Simulation summary

- B-Ta2O5, La replacing Ta, Δμi = 0 for all elements, relative to the elemental phases: r2SCAN with HSE06 band edges (remark: not converged with the cell's size; not checked against measurements) energy of defect formation with the Fermi level at the gap centre 2.29 eV, favored charge state for the Fermi level at the gap center -2 e
- α-GeTe, Cr replacing Ge, Δμi = 0 for all elements, relative to the elemental phases: rev-vdW-DF2 with HSE06 band edges (remark: not checked against measurements) energy of defect formation with the Fermi level at the gap centre 0.68 eV, favored charge state for the Fermi level at the gap center 0.00 e